Relaxed structures from a DFT study of Sn on Sb's site in GaAlSb2 (P-4m2)

They can include metastable forms and reference structures, such as a clean host or a free molecule. Learned potentials proposed many of the starting structures, and made any amorphous part.

A periodic cell (Al12Ga12Sb23Sn, charge -1), relaxed in r2SCAN+rVV10:
48
Lattice="-4.3383 -8.6766 -6.1288 4.3383 -8.6766 6.1288 -8.6766 4.3383 6.1288" pbc="T T T"
Al -2.176 -10.842 -3.065
Al -6.494 -6.504 -3.085
Al -2.183 -6.503 -3.078
Sb -2.149 -13.004 -1.532
Sb -6.519 -8.667 -1.529
Sb -2.15 -8.667 -1.531
Sb -6.525 -4.341 -1.529
Sb -2.142 -4.344 -1.529
Ga 0 -17.291 0.034
Ga -0.002 -13.081 0.043
Ga -8.673 -8.685 0.009
Ga -4.332 -8.681 -0.016
Ga 0 -8.68 0.009
Ga -8.684 -4.323 0.004
Ga -4.331 -4.328 -0.029
Ga 0.005 -4.335 0.016
Sn 0.004 -15.189 1.545
Sb -0.009 -10.857 1.495
Sb -4.341 -10.849 1.516
Sb -8.674 -6.504 1.523
Sb -4.333 -6.499 1.5
Sb 0.01 -6.511 1.525
Sb -8.664 -2.16 1.537
Sb -4.317 -2.17 1.513
Sb 0.014 -2.157 1.499
Al 2.143 -10.856 3.056
Al -6.503 -10.849 3.076
Al -2.165 -10.848 3.059
Al -6.493 -6.507 3.056
Al -2.169 -6.508 3.06
Al 2.163 -6.513 3.087
Al -6.485 -2.165 3.058
Al -2.145 -2.161 3.06
Sb -6.518 -13.029 4.599
Sb -6.526 -8.666 4.596
Sb -2.167 -8.678 4.598
Sb 2.19 -8.699 4.592
Sb -6.506 -4.336 4.598
Sb -2.167 -4.336 4.597
Sb -6.505 0 4.604
Ga -4.348 -8.683 6.116
Ga 0.018 -8.674 6.115
Ga -4.336 -4.343 6.132
Ga 0.014 -4.345 6.118
Sb -4.353 -6.518 7.649
Sb -0.01 -6.513 7.649
Sb -4.345 -2.177 7.664
Al -2.175 -6.509 9.183

A periodic cell (Al12Ga12Sb23Sn, charge +1), relaxed in r2SCAN+rVV10:
48
Lattice="-4.3383 -8.6766 -6.1288 4.3383 -8.6766 6.1288 -8.6766 4.3383 6.1288" pbc="T T T"
Al -6.51 -6.505 -3.091
Sb -2.151 -13.012 -1.536
Sb -6.511 -8.671 -1.517
Sb -2.136 -8.665 -1.515
Sb -6.518 -4.337 -1.515
Sb -2.139 -4.334 -1.503
Ga -8.657 -8.688 0.005
Ga -4.321 -8.673 -0.031
Ga -8.669 -4.325 0.001
Ga -4.33 -4.326 -0.031
Sb -4.326 -10.851 1.499
Sb 0.004 -10.884 1.514
Sb -8.663 -6.509 1.53
Sb -4.33 -6.502 1.505
Sb 0.014 -6.511 1.524
Sb -8.643 -2.154 1.543
Sb -4.315 -2.166 1.524
Sb 0.023 -2.122 1.516
Sn 0.009 -15.187 1.594
Al -2.164 -10.855 3.041
Al -6.48 -10.85 3.044
Al -6.486 -6.502 3.042
Al -2.163 -6.509 3.039
Al -10.825 -2.158 3.04
Al -2.142 -2.155 3.047
Al -10.831 -6.487 3.052
Al -6.475 -2.163 3.057
Sb -6.495 -13.023 4.604
Sb -6.508 -8.674 4.598
Sb -2.156 -8.679 4.597
Sb 2.182 -8.689 4.599
Sb -6.486 -4.342 4.609
Sb -2.149 -4.34 4.591
Sb -6.489 0.007 4.619
Ga -8.663 -12.938 6.096
Ga -8.67 -8.751 6.108
Ga -4.331 -8.686 6.097
Ga 0.014 -8.68 6.104
Ga -8.654 -4.35 6.113
Ga -4.311 -4.341 6.11
Ga 0.022 -4.349 6.099
Ga -8.654 0.019 6.122
Sb -4.341 -6.517 7.646
Sb -0.013 -6.512 7.649
Sb -4.327 -2.186 7.663
Al -6.509 -6.526 9.169
Al -2.174 -6.516 9.166
Al -6.502 -2.175 9.18

A periodic cell (Al12Ga12Sb23Sn, charge +1, atomic moments summing to 1.1 μB), relaxed in r2SCAN+rVV10:
48
Lattice="-4.3383 -8.6766 -6.1288 4.3383 -8.6766 6.1288 -8.6766 4.3383 6.1288" pbc="T T T"
Al -6.535 -6.515 -3.103
Sb -2.15 -13.007 -1.518
Sb -6.506 -8.677 -1.539
Sb -2.156 -8.679 -1.523
Sb -6.506 -4.348 -1.533
Sb -2.153 -4.346 -1.524
Ga -0.01 -17.327 0.017
Ga -0.007 -13.037 0.029
Ga -4.339 -8.675 -0.019
Ga -8.673 -4.339 -0.002
Ga -4.332 -4.348 -0.025
Sb -4.337 -10.848 1.517
Sb -0.006 -10.842 1.523
Sb -8.665 -6.519 1.517
Sb -4.337 -6.514 1.513
Sb 0.008 -6.515 1.53
Sb -8.637 -2.164 1.531
Sb -4.317 -2.175 1.506
Sb 0.014 -2.17 1.504
Sn 0.018 -15.178 1.557
Al -10.824 -2.177 3.037
Al -2.153 -2.172 3.047
Al -6.505 -10.835 3.067
Al -2.173 -10.839 3.062
Al 2.152 -10.85 3.065
Al -10.846 -6.501 3.052
Al -6.502 -6.506 3.061
Al -2.171 -6.505 3.056
Al 2.169 -6.501 3.07
Al -6.472 -2.176 3.056
Sb -6.511 -13.007 4.621
Sb -6.515 -8.673 4.624
Sb -2.172 -8.67 4.611
Sb 2.174 -8.674 4.615
Sb -6.501 -4.343 4.607
Sb -2.169 -4.338 4.599
Sb -6.503 -0.002 4.601
Ga -4.339 -8.673 6.128
Ga -0.003 -8.676 6.123
Ga -8.673 -4.333 6.118
Ga -4.334 -4.338 6.125
Ga 0 -4.331 6.11
Ga -8.669 -0.015 6.12
Ga -4.337 -0.011 6.122
Sb -0.034 -6.496 7.649
Sb -4.356 -6.504 7.659
Sb -4.335 -2.178 7.657
Al -2.197 -6.507 9.194

A periodic cell (Al12Ga12Sb23Sn, atomic moments summing to 0.6 μB), relaxed in r2SCAN+rVV10:
48
Lattice="-4.3383 -8.6766 -6.1288 4.3383 -8.6766 6.1288 -8.6766 4.3383 6.1288" pbc="T T T"
Al -6.505 -6.507 -3.087
Sb -2.155 -13.007 -1.527
Sb -6.521 -8.67 -1.52
Sb -2.15 -8.665 -1.52
Sb -6.525 -4.34 -1.522
Sb -2.146 -4.338 -1.514
Ga 0.002 -17.29 0.008
Ga 0 -13.084 0.014
Ga -8.672 -8.686 0.009
Ga -4.334 -8.678 -0.02
Ga -8.681 -4.324 0.001
Ga -4.335 -4.328 -0.029
Sb -0.006 -10.868 1.506
Sb -4.339 -10.849 1.513
Sb -8.675 -6.505 1.528
Sb -4.336 -6.5 1.504
Sb 0.007 -6.511 1.529
Sb -8.659 -2.158 1.541
Sb -4.32 -2.169 1.52
Sb 0.014 -2.144 1.513
Sn 0.004 -15.188 1.57
Al -6.496 -6.503 3.05
Al -10.846 -2.161 3.048
Al -6.5 -10.85 3.063
Al -2.168 -10.85 3.052
Al 2.151 -10.859 3.05
Al -10.846 -6.497 3.062
Al -2.172 -6.508 3.053
Al 2.163 -6.512 3.075
Al -6.485 -2.166 3.057
Al -2.149 -2.161 3.058
Sb -6.514 -13.027 4.606
Sb -6.523 -8.669 4.598
Sb -2.167 -8.678 4.601
Sb 2.182 -8.695 4.601
Sb -6.503 -4.339 4.606
Sb -2.166 -4.338 4.601
Sb -6.503 0.001 4.614
Ga -4.346 -8.684 6.109
Ga 0.012 -8.678 6.113
Ga -8.672 -4.344 6.126
Ga -4.333 -4.342 6.126
Ga 0.011 -4.346 6.113
Ga -8.669 0.009 6.135
Sb -4.352 -6.518 7.651
Sb -0.016 -6.513 7.653
Sb -4.345 -2.18 7.667
Al -2.179 -6.514 9.178

A periodic cell (Al24Ga24Sb47Sn, charge +1), relaxed in r2SCAN+rVV10:
96
Lattice="8.6766 0 -12.2576 4.3383 13.0149 -6.1288 8.6766 4.3383 12.2576" pbc="T T T"
Al 10.831 6.508 -15.3
Al 10.856 10.858 -15.326
Sb 10.851 8.675 -13.767
Sb 10.861 13.029 -13.793
Sb 15.206 13.018 -13.767
Ga 13.018 13.03 -12.262
Ga 8.663 0.065 -12.218
Ga 13.014 8.684 -12.245
Sn 8.706 2.156 -10.698
Sb 8.676 6.511 -10.735
Sb 13.012 6.506 -10.725
Sb 8.686 10.851 -10.734
Sb 13.02 10.856 -10.731
Sb 17.354 15.183 -10.729
Al 10.842 2.184 -9.19
Al 6.503 6.514 -9.185
Al 10.834 6.507 -9.186
Al 6.507 10.847 -9.184
Al 10.846 10.849 -9.182
Al 15.184 10.847 -9.184
Al 15.183 15.181 -9.184
Sb 6.498 4.337 -7.639
Sb 10.863 4.339 -7.635
Sb 6.509 8.671 -7.635
Sb 10.847 8.675 -7.643
Sb 15.185 8.677 -7.642
Sb 6.507 12.995 -7.637
Sb 10.846 13.015 -7.638
Sb 15.188 13.011 -7.639
Ga 4.322 4.341 -6.107
Ga 8.675 4.34 -6.13
Ga 13.012 4.35 -6.107
Ga 4.328 8.677 -6.107
Ga 8.673 8.68 -6.114
Ga 13.011 8.676 -6.118
Ga 8.667 13.026 -6.113
Ga 13.014 13.019 -6.119
Ga 17.351 13.015 -6.116
Sb 4.343 2.165 -4.595
Sb 8.679 2.174 -4.598
Sb 4.337 6.496 -4.583
Sb 8.678 6.504 -4.598
Sb 13.021 6.514 -4.586
Sb 4.352 10.844 -4.615
Sb 8.678 10.848 -4.596
Sb 13.007 10.848 -4.602
Sb 17.353 10.838 -4.59
Sb 13.028 15.184 -4.594
Sb 17.363 15.181 -4.597
Al 6.505 2.168 -3.05
Al 10.842 6.506 -3.053
Al 10.839 10.849 -3.054
Al 6.5 10.858 -3.056
Al 15.167 10.852 -3.063
Al 15.191 15.189 -3.059
Al 2.16 2.161 -3.043
Al 6.508 6.511 -3.048
Al 15.178 6.502 -3.043
Al 10.863 15.187 -3.049
Sb 2.152 4.319 -1.49
Sb 6.507 4.334 -1.507
Sb 10.848 4.332 -1.513
Sb 15.198 4.317 -1.518
Sb 6.51 8.68 -1.508
Sb 10.841 8.675 -1.514
Sb 15.184 8.677 -1.516
Sb 10.852 13.011 -1.509
Sb 15.184 13.01 -1.513
Ga 4.328 4.335 0.014
Ga 8.677 4.339 0.009
Ga 13.019 4.342 -0.003
Ga 8.673 8.682 0.012
Ga 13.003 8.679 0.001
Ga 17.309 8.665 0.046
Ga 8.678 13.011 0.016
Ga 13.01 13.016 0.012
Ga 17.345 13.032 0.004
Sb 4.366 2.169 1.548
Sb 8.665 6.507 1.53
Sb 12.995 6.502 1.527
Sb 8.685 10.844 1.539
Sb 13.018 10.84 1.53
Sb 13.02 15.18 1.534
Al 15.168 6.547 3.039
Al 6.498 6.509 3.075
Al 10.824 6.512 3.07
Al 10.847 10.842 3.077
Al 10.836 15.178 3.07
Sb 6.508 4.34 4.621
Sb 10.847 4.337 4.613
Sb 10.847 8.671 4.618
Sb 10.849 13.005 4.62
Ga 8.67 4.339 6.144
Ga 13.011 4.351 6.127
Ga 8.669 8.674 6.143
Sb 8.679 6.504 7.667

A periodic cell (Al24Ga24Sb47Sn, atomic moments summing to 0.6 μB), relaxed in r2SCAN+rVV10:
96
Lattice="8.6766 0 -12.2576 4.3383 13.0149 -6.1288 8.6766 4.3383 12.2576" pbc="T T T"
Al 10.839 6.506 -15.314
Al 10.858 10.855 -15.326
Sb 10.848 8.676 -13.779
Sb 10.847 13.025 -13.786
Sb 15.201 13.018 -13.778
Ga 8.678 8.683 -12.252
Ga 13.016 8.681 -12.255
Ga 13.02 13.021 -12.269
Ga 8.674 0.065 -12.221
Ga 8.655 4.298 -12.223
Sn 8.693 2.165 -10.702
Sb 8.677 6.506 -10.748
Sb 13.003 6.51 -10.733
Sb 8.681 10.846 -10.732
Sb 13.015 10.854 -10.736
Sb 17.354 15.184 -10.739
Al 10.835 2.173 -9.205
Al 6.513 6.501 -9.192
Al 10.83 6.503 -9.19
Al 6.51 10.847 -9.188
Al 10.845 10.847 -9.188
Al 15.184 10.844 -9.194
Sb 10.844 8.676 -7.651
Sb 15.183 13.015 -7.652
Sb 6.496 4.329 -7.648
Sb 10.862 4.333 -7.649
Sb 6.506 8.67 -7.65
Sb 15.18 8.676 -7.649
Sb 6.499 13.004 -7.645
Sb 10.839 13.018 -7.648
Ga 4.341 0.001 -6.121
Ga 4.335 4.343 -6.114
Ga 8.679 4.343 -6.143
Ga 13.008 4.35 -6.116
Ga 4.338 8.675 -6.114
Ga 8.674 8.678 -6.125
Ga 13.009 8.672 -6.125
Ga 8.665 13.022 -6.121
Ga 13.01 13.019 -6.131
Ga 17.354 13.017 -6.131
Sb 4.338 2.169 -4.603
Sb 8.676 2.177 -4.614
Sb 4.337 6.505 -4.592
Sb 8.678 6.507 -4.605
Sb 13.023 6.515 -4.592
Sb 4.343 10.85 -4.624
Sb 8.676 10.849 -4.601
Sb 17.349 10.847 -4.602
Sb 13.01 10.851 -4.613
Sb 13.03 15.186 -4.603
Sb 17.364 15.186 -4.607
Al 2.167 2.164 -3.051
Al 6.507 2.168 -3.066
Al 10.843 2.167 -3.071
Al 6.509 6.511 -3.06
Al 10.845 6.505 -3.063
Al 10.845 10.847 -3.064
Al 15.171 10.844 -3.067
Al 6.497 10.855 -3.067
Al 15.196 15.186 -3.062
Al 15.18 6.502 -3.047
Sb 2.155 4.332 -1.506
Sb 6.507 4.336 -1.522
Sb 10.848 4.333 -1.523
Sb 15.203 4.322 -1.52
Sb 6.51 8.683 -1.521
Sb 10.845 8.677 -1.522
Sb 15.19 8.679 -1.522
Sb 10.844 13.016 -1.518
Sb 15.189 13.01 -1.52
Ga 4.332 4.335 0.003
Ga 8.677 4.337 -0.001
Ga 13.024 4.343 -0.009
Ga 8.677 8.678 0.002
Ga 13.015 8.673 -0.002
Ga 8.673 13.008 0.009
Ga 13.014 13.013 0
Sb 4.353 2.173 1.536
Sb 8.66 6.507 1.524
Sb 12.999 6.505 1.527
Sb 8.686 10.842 1.533
Sb 13.018 10.845 1.525
Sb 13.016 15.18 1.528
Al 15.184 6.522 3.037
Al 6.52 2.171 3.064
Al 6.493 6.504 3.067
Al 10.827 6.505 3.062
Al 10.85 10.839 3.074
Al 10.836 15.183 3.064
Sb 6.503 4.337 4.616
Sb 10.85 4.339 4.615
Sb 10.85 8.667 4.613
Sb 10.854 13.013 4.609
Ga 8.673 4.338 6.136
Ga 8.673 8.673 6.134
Sb 8.677 6.507 7.661

A periodic cell (Al24Ga24Sb47Sn, charge -1), relaxed in r2SCAN+rVV10:
96
Lattice="8.6766 0 -12.2576 4.3383 13.0149 -6.1288 8.6766 4.3383 12.2576" pbc="T T T"
Al 10.862 10.853 -15.328
Sb 10.844 8.684 -13.785
Sb 10.83 13.019 -13.78
Sb 15.201 13.018 -13.783
Ga 8.679 8.675 -12.252
Ga 13.015 8.671 -12.26
Ga 13.017 13.014 -12.278
Ga 8.674 0.071 -12.212
Ga 8.674 4.271 -12.212
Ga 8.678 13.011 -12.249
Sb 8.673 6.5 -10.755
Sn 8.675 2.171 -10.691
Sb 13.006 6.499 -10.738
Sb 8.677 10.842 -10.732
Sb 13.018 10.847 -10.741
Sb 17.349 15.175 -10.743
Al 10.833 2.17 -9.211
Al 6.518 6.503 -9.196
Al 10.831 6.503 -9.199
Al 6.511 10.846 -9.192
Al 10.85 10.847 -9.194
Al 15.184 10.842 -9.195
Sb 6.495 4.333 -7.653
Sb 10.866 4.336 -7.653
Sb 6.505 8.674 -7.653
Sb 10.848 8.674 -7.655
Sb 15.184 8.673 -7.653
Sb 6.489 13.003 -7.652
Sb 10.843 13.018 -7.656
Sb 15.189 13.016 -7.66
Ga 4.343 4.339 -6.123
Ga 8.681 4.338 -6.149
Ga 13.016 4.345 -6.121
Ga 4.34 8.674 -6.121
Ga 8.677 8.678 -6.13
Ga 13.014 8.675 -6.128
Ga 8.664 13.026 -6.136
Ga 13.016 13.019 -6.139
Ga 17.358 13.016 -6.131
Sb 4.336 2.169 -4.601
Sb 8.678 2.168 -4.618
Sb 4.338 6.505 -4.603
Sb 8.678 6.503 -4.612
Sb 13.023 6.512 -4.597
Sb 17.352 10.847 -4.607
Sb 4.343 10.854 -4.63
Sb 8.673 10.851 -4.611
Sb 13.01 10.853 -4.615
Sb 13.029 15.185 -4.609
Sb 17.363 15.188 -4.611
Al 2.172 2.167 -3.051
Al 6.512 2.171 -3.071
Al 10.843 2.171 -3.073
Al 2.172 6.509 -3.063
Al 6.51 6.509 -3.065
Al 10.846 6.511 -3.068
Al 10.842 10.846 -3.07
Al 15.177 10.845 -3.071
Al 6.498 10.852 -3.071
Al 10.86 15.185 -3.069
Al 15.196 15.186 -3.067
Al 15.184 6.511 -3.046
Sb 2.15 4.348 -1.527
Sb 6.506 4.338 -1.525
Sb 10.852 4.34 -1.53
Sb 15.201 4.327 -1.529
Sb 6.509 8.682 -1.527
Sb 10.85 8.678 -1.524
Sb 15.201 8.691 -1.524
Sb 10.85 13.013 -1.526
Sb 15.187 13.017 -1.529
Ga 4.323 4.327 -0.01
Ga 8.681 4.337 -0.009
Ga 13.03 4.346 -0.011
Ga 8.679 8.672 -0.003
Ga 13.028 8.669 -0.006
Ga 8.677 12.999 0
Ga 13.019 13.012 -0.002
Sb 4.353 2.171 1.534
Sb 8.666 6.503 1.522
Sb 12.998 6.505 1.529
Sb 8.683 10.835 1.53
Sb 13.02 10.841 1.52
Sb 13.014 15.179 1.524
Al 15.194 6.506 3.046
Al 6.496 6.505 3.061
Al 10.834 6.505 3.061
Al 10.854 10.84 3.066
Al 10.837 15.185 3.058
Sb 6.508 4.339 4.606
Sb 10.844 4.337 4.607
Sb 10.846 8.673 4.608
Sb 10.849 13.013 4.6
Ga 8.676 4.338 6.134
Ga 8.677 8.671 6.133
Sb 8.675 6.505 7.662

A periodic cell (Al12Ga12Sb23Sn, net moment 1 μB), relaxed in HSE06:
48
Lattice="-4.3383 -8.6766 -6.1288 4.3383 -8.6766 6.1288 -8.6766 4.3383 6.1288" pbc="T T T"
Al -6.506 -6.509 -3.081
Sb -2.165 -13.009 -1.536
Sb -6.522 -8.674 -1.521
Sb -2.153 -8.671 -1.521
Sb -6.525 -4.339 -1.525
Sb -2.153 -4.336 -1.517
Ga -8.674 -8.684 0.011
Ga -4.337 -8.675 -0.017
Ga -8.681 -4.324 0.002
Ga -4.34 -4.332 -0.02
Sb -0.004 -10.872 1.519
Sb -4.337 -10.848 1.515
Sb -8.671 -6.505 1.53
Sb -4.336 -6.504 1.515
Sb 0.005 -6.51 1.533
Sb -8.657 -2.161 1.544
Sb -4.321 -2.169 1.524
Sb 0.01 -2.143 1.525
Sn 0.002 -15.185 1.58
Al -2.171 -10.852 3.054
Al 2.16 -10.858 3.051
Al -6.497 -10.848 3.058
Al -10.841 -6.496 3.061
Al -6.497 -6.503 3.052
Al -2.172 -6.507 3.056
Al 2.167 -6.511 3.069
Al -10.843 -2.164 3.051
Al -6.485 -2.165 3.057
Al -2.155 -2.161 3.062
Sb -6.508 -13.023 4.595
Sb -6.513 -8.671 4.59
Sb -2.168 -8.679 4.594
Sb 2.173 -8.69 4.595
Sb -6.502 -4.338 4.6
Sb -2.167 -4.339 4.596
Sb -6.502 0.001 4.607
Ga -8.674 -12.957 6.125
Ga -8.677 -8.74 6.126
Ga -4.342 -8.687 6.113
Ga 0.005 -8.675 6.117
Ga -8.671 -4.348 6.127
Ga -4.334 -4.34 6.126
Ga 0.006 -4.348 6.119
Ga -8.67 0.012 6.131
Sb -4.346 -6.516 7.651
Sb -0.015 -6.512 7.659
Sb -4.339 -2.179 7.666
Al -2.177 -6.514 9.179

A periodic cell (Al12Ga12Sb23Sn, charge -1), relaxed in HSE06:
48
Lattice="-4.3383 -8.6766 -6.1288 4.3383 -8.6766 6.1288 -8.6766 4.3383 6.1288" pbc="T T T"
Al -2.174 -10.841 -3.064
Al -6.491 -6.503 -3.084
Al -2.183 -6.504 -3.081
Sb -2.152 -13.006 -1.539
Sb -6.523 -8.669 -1.536
Sb -2.148 -8.666 -1.537
Sb -6.523 -4.34 -1.535
Sb -2.146 -4.346 -1.536
Ga -0.001 -17.293 0.039
Ga -0.004 -13.078 0.041
Ga -4.334 -8.679 -0.018
Ga -0.001 -8.682 0.013
Ga -8.686 -4.321 0.002
Ga -4.331 -4.33 -0.025
Ga 0.002 -4.332 0.014
Sn 0.003 -15.186 1.549
Sb -0.006 -10.859 1.504
Sb -4.341 -10.846 1.519
Sb -8.675 -6.502 1.526
Sb -4.33 -6.501 1.508
Sb 0.009 -6.508 1.529
Sb -8.661 -2.163 1.545
Sb -4.318 -2.167 1.517
Sb 0.017 -2.159 1.507
Al 2.145 -10.856 3.057
Al -6.501 -10.849 3.077
Al -2.165 -10.848 3.057
Al -6.494 -6.507 3.053
Al -2.167 -6.507 3.061
Al 2.163 -6.513 3.084
Al -6.483 -2.165 3.059
Al -2.145 -2.162 3.057
Sb -6.521 -13.031 4.593
Sb -6.524 -8.665 4.59
Sb -2.17 -8.68 4.592
Sb 2.191 -8.698 4.587
Sb -6.509 -4.338 4.591
Sb -2.165 -4.335 4.592
Sb -6.504 0.002 4.598
Ga -4.349 -8.685 6.12
Ga 0.016 -8.672 6.113
Ga -4.338 -4.34 6.13
Ga 0.014 -4.347 6.122
Ga -4.336 -0.01 6.142
Sb -4.353 -6.515 7.653
Sb -0.007 -6.516 7.657
Sb -4.342 -2.18 7.672
Al -2.175 -6.509 9.18

A periodic cell (Al12Ga12Sb23Sn, charge +1, net moment 2 μB), relaxed in HSE06:
48
Lattice="-4.3383 -8.6766 -6.1288 4.3383 -8.6766 6.1288 -8.6766 4.3383 6.1288" pbc="T T T"
Al -6.548 -6.519 -3.106
Sb -2.164 -13.008 -1.524
Sb -6.501 -8.682 -1.547
Sb -2.156 -8.684 -1.522
Sb -6.497 -4.348 -1.545
Sb -2.157 -4.346 -1.529
Ga -0.016 -13.014 0.018
Ga -4.339 -8.671 -0.016
Ga -4.332 -4.352 -0.017
Ga -8.668 -4.344 -0.007
Ga -0.021 0.004 0.012
Sb -4.338 -10.845 1.522
Sb -0.008 -10.836 1.541
Sb -8.659 -6.52 1.522
Sb -4.338 -6.516 1.525
Sb 0.007 -6.513 1.539
Sb -8.629 -2.17 1.53
Sb -4.315 -2.175 1.51
Sb 0.015 -2.182 1.52
Sn 0.028 -15.173 1.562
Al -10.809 -2.182 3.039
Al -2.156 -2.178 3.049
Al -6.506 -10.832 3.063
Al -2.179 -10.834 3.064
Al 2.16 -10.849 3.067
Al -10.837 -6.499 3.052
Al -6.501 -6.504 3.065
Al -2.17 -6.506 3.057
Al -6.468 -2.178 3.053
Sb -6.509 -12.998 4.618
Sb -6.513 -8.677 4.621
Sb -2.178 -8.668 4.605
Sb 2.161 -8.668 4.609
Sb -6.498 -4.341 4.603
Sb -2.172 -4.342 4.593
Sb -6.498 -0.005 4.591
Ga -4.339 -8.674 6.133
Ga -0.013 -8.677 6.124
Ga -8.669 -4.331 6.118
Ga -4.333 -4.337 6.125
Ga -0.009 -4.329 6.115
Ga -8.666 -0.017 6.112
Ga -4.335 -0.006 6.119
Sb -4.354 -6.502 7.662
Sb -0.041 -6.497 7.651
Sb -4.331 -2.174 7.654
Al -2.2 -6.505 9.198
Al -6.5 -2.16 9.192

A periodic cell (Al12Ga12Sb23Sn, charge +1), relaxed in HSE06:
48
Lattice="-4.3383 -8.6766 -6.1288 4.3383 -8.6766 6.1288 -8.6766 4.3383 6.1288" pbc="T T T"
Al -6.51 -6.512 -3.089
Sb -2.175 -13.006 -1.533
Sb -6.523 -8.676 -1.523
Sb -2.149 -8.671 -1.514
Sb -6.527 -4.339 -1.522
Sb -2.15 -4.341 -1.508
Ga -4.339 -8.67 -0.026
Ga -8.676 -4.323 -0.004
Ga -4.341 -4.342 -0.032
Sb -0.009 -10.887 1.534
Sb -4.347 -10.841 1.516
Sb -8.67 -6.505 1.526
Sb -4.333 -6.505 1.516
Sb 0.005 -6.507 1.539
Sb -4.315 -2.173 1.519
Sb 0.014 -2.128 1.532
Sn 0 -15.179 1.607
Sb -8.644 -2.162 1.557
Al -6.496 -6.497 3.04
Al -10.831 -2.17 3.041
Al -2.184 -10.852 3.051
Al 2.159 -10.864 3.053
Al -6.498 -10.842 3.063
Al -10.83 -6.489 3.052
Al -2.173 -6.51 3.054
Al -6.471 -2.17 3.052
Al -2.156 -2.165 3.055
Sb -6.504 -13.027 4.6
Sb -6.513 -8.659 4.598
Sb -2.177 -8.681 4.605
Sb 2.166 -8.687 4.605
Sb -6.5 -4.341 4.607
Sb -2.167 -4.341 4.601
Sb -6.493 0.002 4.61
Ga -8.674 -12.967 6.097
Ga -8.683 -8.732 6.101
Ga -4.347 -8.686 6.121
Ga -0.004 -8.677 6.114
Ga -8.668 -4.35 6.12
Ga -4.332 -4.335 6.126
Ga 0.001 -4.343 6.12
Ga -8.662 0.012 6.116
Ga -4.328 -0.013 6.135
Sb -4.356 -6.51 7.662
Sb -0.019 -6.511 7.668
Sb -4.336 -2.179 7.677
Al -2.184 -6.518 9.17
Al -6.504 -2.17 9.193

A periodic cell (Al12Ga12Sb23Sn, net moment 1 μB), relaxed in DD-RSH-CAM:
48
Lattice="-4.3383 -8.6766 -6.1288 4.3383 -8.6766 6.1288 -8.6766 4.3383 6.1288" pbc="T T T"
Al -6.51 -6.508 -3.078
Sb -2.165 -13.008 -1.544
Sb -6.523 -8.674 -1.526
Sb -2.151 -8.671 -1.526
Sb -6.526 -4.338 -1.53
Sb -2.152 -4.336 -1.522
Ga -8.674 -8.686 0.012
Ga -4.337 -8.675 -0.018
Ga -8.682 -4.323 0.003
Ga -4.34 -4.332 -0.021
Sb -0.005 -10.872 1.524
Sb -4.338 -10.848 1.52
Sb -8.672 -6.504 1.536
Sb -4.335 -6.504 1.52
Sb 0.004 -6.51 1.539
Sb -4.32 -2.169 1.529
Sb 0.01 -2.143 1.53
Sn 0.002 -15.185 1.587
Sb -8.655 -2.16 1.551
Al -2.171 -10.852 3.054
Al 2.158 -10.859 3.05
Al -6.497 -10.848 3.059
Al -10.841 -6.495 3.061
Al -6.496 -6.502 3.051
Al -2.173 -6.507 3.056
Al 2.166 -6.511 3.069
Al -10.84 -2.163 3.053
Al -6.483 -2.165 3.057
Al -2.154 -2.161 3.062
Sb -6.507 -13.024 4.588
Sb -6.513 -8.67 4.582
Sb -2.168 -8.679 4.588
Sb 2.173 -8.692 4.588
Sb -6.501 -4.338 4.594
Sb -2.166 -4.339 4.59
Sb -6.502 0.001 4.601
Ga -8.674 -12.958 6.123
Ga -8.677 -8.738 6.124
Ga -4.342 -8.687 6.112
Ga 0.006 -8.675 6.116
Ga -8.67 -4.348 6.128
Ga -4.333 -4.34 6.125
Ga 0.007 -4.348 6.119
Ga -8.669 0.012 6.132
Sb -4.348 -6.516 7.656
Sb -0.016 -6.513 7.665
Sb -4.339 -2.18 7.674
Al -2.179 -6.515 9.178

A periodic cell (Al12Ga12Sb23Sn, charge -1), relaxed in DD-RSH-CAM:
48
Lattice="-4.3383 -8.6766 -6.1288 4.3383 -8.6766 6.1288 -8.6766 4.3383 6.1288" pbc="T T T"
Al -2.174 -10.841 -3.064
Al -6.491 -6.503 -3.084
Al -2.184 -6.504 -3.081
Sb -2.152 -13.006 -1.548
Sb -6.522 -8.669 -1.544
Sb -2.148 -8.666 -1.546
Sb -6.523 -4.34 -1.544
Sb -2.145 -4.346 -1.545
Ga -0.001 -17.293 0.038
Ga -0.004 -13.078 0.041
Ga -8.674 -8.687 0.013
Ga -4.333 -8.679 -0.018
Ga -0.001 -8.682 0.013
Ga -8.685 -4.321 0.002
Ga -4.331 -4.33 -0.025
Ga 0.003 -4.333 0.014
Sb -0.006 -10.859 1.512
Sb -4.342 -10.846 1.528
Sb -8.675 -6.502 1.535
Sb -4.33 -6.501 1.517
Sb 0.009 -6.508 1.538
Sb -4.318 -2.167 1.526
Sb 0.017 -2.159 1.516
Sn 0.003 -15.186 1.558
Sb -8.662 -2.163 1.554
Al 2.145 -10.855 3.057
Al -6.501 -10.849 3.077
Al -2.165 -10.848 3.057
Al -6.494 -6.507 3.053
Al -2.167 -6.507 3.061
Al 2.163 -6.513 3.084
Al -6.483 -2.165 3.059
Al -2.145 -2.162 3.057
Sb -6.521 -13.031 4.584
Sb -6.524 -8.665 4.581
Sb -2.17 -8.679 4.583
Sb 2.191 -8.698 4.578
Sb -6.509 -4.337 4.583
Sb -2.165 -4.335 4.583
Sb -6.504 0.001 4.59
Ga -4.349 -8.685 6.12
Ga 0.016 -8.672 6.113
Ga -4.338 -4.341 6.13
Ga 0.014 -4.347 6.122
Sb -4.353 -6.515 7.662
Sb -0.008 -6.516 7.666
Sb -4.343 -2.18 7.681
Al -2.175 -6.509 9.181
